Computed values

Calculations on Mn solute at the fcc Ir Σ5 (001) twist grain boundary (0.74 nm² per solute atom) with RPBE (remark: the same calculation in r2SCAN missed its lab check) yield a segregation energy from a substitutional site in bulk Ir (negative if bound) (most stable site) of -0.09 eV.